Simulation summary

InGaZnO4 in the amorphous phase, O vacancy (charge +1; the missing O was bonded to 2 In and 1 Ga; nearest metals In at 1.9 Å, In at 2.0 Å, Ga at 2.6 Å, Ga at 2.7 Å and In at 3.5 Å); HSE06 (remark: not checked against measurements; a learned potential made the glass); E(q) − [E(q+1) + E(q−1)]/2 (positive means charge state q is never stable) -0.01 eV